Task: estimate the B3LYP-D4/C-PCM result for the reaction intermediate for cleavage of the Ti–O bond in Ti(OH)3-OTi(OH)3 (TiO2 cluster model) by H3PO4 in aqueous solution (4 further explicit waters, etchant at 1 mol/L, a path on which the metal first binds the new group; at this point: with the bond whole and a new group other than water on the metal).
Answer: Ti-O distance (bond to the leaving group) 1.855 Å

Task: estimate the B3LYP-D4/C-PCM result for the second intermediate in Ti–O bond cleavage of Ti(OH)3-OTi(OH)3 (TiO2 cluster model) by H2SO4 in water (3 further explicit waters, etchant at 1 mol/L, its parts already together, a path on which the metal first binds the new group; at this point: with the bond whole and a new group other than water on the metal).
Answer: Ti-O distance (bond to the leaving group) 1.970 Å

Task: estimate the B3LYP-D4/C-PCM result for the second transition state in the aqueous cleavage of the Ti-O bond of Ti(OH)3-OTi(OH)3 (a cluster model of TiO2) by HF (no further explicit waters, etchant at 1 mol/L, a path on which the metal first binds the new group; at this point: 2 H transfers).
Answer: Ti-O distance (bond to the leaving group) 1.931 Å and magnitude of the imaginary frequency 491 cm-1

Q: What does ωB97X-D3(BJ) give for the gas-phase reaction Ti(OH)2Cl2 + H2O → Ti(OH)3Cl + HCl?
A: The Ti-O distance (new bond in the first product) is 1.78 Å, the Ti-O Mayer bond order (new bond in the first product) is 1.10, the Hirshfeld charge on the Ti in the first product is 0.64 e, the H-Cl distance (new bond in the second product) is 1.28 Å and the H-Cl Mayer bond order (new bond in the second product) is 0.99.

Q: What does B3LYP-D4/C-PCM give for the TS1 structure for attack of HF on Ti(OH)3-OTi(OH)3 (a molecular model of TiO2) leading to Ti–O cleavage in water (4 further explicit waters, etchant at 1 mol/L, a path on which the metal first binds the new group; at this point: Ti-F forms)?
A: The Ti-O distance (bond to the leaving group) is 1.896 Å, the magnitude of the imaginary frequency is 100 cm-1, the Ti-F distance (forming bond) is 2.814 Å and the angle between the forming bond and the bond to the leaving group is 77 degrees.

Task: estimate the B3LYP-D4/C-PCM result for the second transition state in the aqueous cleavage of the Ti-O bond of Ti(OH)3-OTi(OH)3 (a cluster model of TiO2) by two HF (3 further explicit waters, etchant at 1 mol/L, its parts already together, a path on which the metal first binds the new group; at this point: Ti-F forms).
Answer: Ti-O distance (bond to the leaving group) 1.888 Å, magnitude of the imaginary frequency 99 cm-1, Ti-F distance (forming bond) 2.779 Å and angle between the forming bond and the bond to the leaving group 77 degrees

Q: What does B3LYP-D4/C-PCM give for the second transition state (TS2) in the mechanism by which HCl cleaves the Ti–O bond of Ti(OH)3-OTi(OH)3 (a cluster representing TiO2) in water (3 further explicit waters, etchant at 1 mol/L, its parts already together, a path on which the metal first binds the new group; at this point: Ti-O breaks)?
A: The Ti-O distance (bond to the leaving group) is 2.866 Å and the magnitude of the imaginary frequency is 58 cm-1.

Q: What does B3LYP-D4/C-PCM give for the fourth transition state in the aqueous cleavage of the Ti-O bond of Ti(OH)3-OTi(OH)3 (a cluster model of TiO2) by HO2⁻ (keeping its O-O bond) (3 further explicit waters, etchant at 1 mol/L, a path on which the metal first binds the new group; at this point: Ti-O breaks)?
A: The Ti-O distance (bond to the leaving group) is 2.769 Å and the magnitude of the imaginary frequency is 76 cm-1.